First-principles data

titanium at the Σ19 (331)[1-10] symmetric tilt grain boundary in fcc aluminum, solute in place of Al, solute density per area 2.88 nm⁻² by r2SCAN + Landauer transport (remark: this method missed its lab check on pure metals' clean boundaries; may not be converged) → change in specific resistance relative to the clean grain boundary 0.274 fΩ m², ASR (area-specific resistance) 0.647 fΩ m², average electron reflection coefficient 47.1 %, Landauer–Büttiker conductance per unit area 0.7274 ×10¹⁵ S/m²
O-containing Σ = 17 (530)[001] symmetrical tilt boundary in BCC W, interstitial solute, N/A = 1.14 nm⁻² by LAK + Landauer transport (remark: the same calculation in r2SCAN missed its lab check on pure metals' clean boundaries; the solute changed the boundary's structure; may not be converged) → change in specific resistance relative to the clean grain boundary -0.080 fΩ m², ASR (area-specific resistance) 1.69 fΩ m², average electron reflection coefficient 55.4 %, Landauer–Büttiker conductance per unit area 0.3275 ×10¹⁵ S/m²
Sc-decorated Σ19 (116)/[1-10] STGB in BCC Mo, interstitial solute, N/A = 1.63 nm⁻² by PBEsol + Landauer transport (remark: the same calculation in r2SCAN missed its lab check on pure metals' clean boundaries; may not be converged) → change in specific resistance relative to the clean grain boundary 0.041 fΩ m², ASR (area-specific resistance) 0.861 fΩ m², average electron reflection coefficient 52.2 %, Landauer–Büttiker conductance per unit area 0.6069 ×10¹⁵ S/m²
fcc Ir Σ9 (114)[1-10] symmetrical tilt grain boundary containing C, interstitial solute, N/A = 3.19 nm⁻² by r2SCAN + Landauer transport (remark: this method missed its lab check on pure metals' clean boundaries; a lower structure may exist; may not be converged) → change in specific resistance relative to the clean grain boundary 0.077 fΩ m², ASR (area-specific resistance) 0.627 fΩ m², average electron reflection coefficient 56.3 %, Landauer–Büttiker conductance per unit area 0.8970 ×10¹⁵ S/m²
Ta substituting for Sc at the Σ5 (310)[001] symmetric tilt grain boundary in L12 Al3Sc, 1.89 solute atoms per nm² by r2SCAN + Landauer transport (remark: this method missed its lab check on pure metals' clean boundaries; may not be converged) → change in specific resistance relative to the clean grain boundary 0.050 fΩ m², ASR (area-specific resistance) 1.84 fΩ m², average electron reflection coefficient 51.6 %, Landauer–Büttiker conductance per unit area 0.2801 ×10¹⁵ S/m²
F at the Σ17 (410)[001] symmetric tilt grain boundary in fcc Cu, solute in place of Cu, solute density per area 3.79 nm⁻² by PBEsol + Landauer transport (remark: the same calculation in r2SCAN missed its lab check on pure metals' clean boundaries; the solute changed the boundary's structure; may not be converged) → change in specific resistance relative to the clean grain boundary 0.35 fΩ m², ASR (area-specific resistance) 0.478 fΩ m², average electron reflection coefficient 35.3 %, Landauer–Büttiker conductance per unit area 0.7376 ×10¹⁵ S/m²
Mg-decorated (11-23)[1-100] symmetric tilt grain boundary in hcp Ru, solute in place of Ru, solute density per area 3.63 nm⁻² by LAK + Landauer transport (remark: the same calculation in r2SCAN missed its lab check on pure metals' clean boundaries; may not be converged) → change in specific resistance relative to the clean grain boundary 0.076 fΩ m², ASR (area-specific resistance) 0.733 fΩ m², average electron reflection coefficient 56.1 %, Landauer–Büttiker conductance per unit area 0.7659 ×10¹⁵ S/m²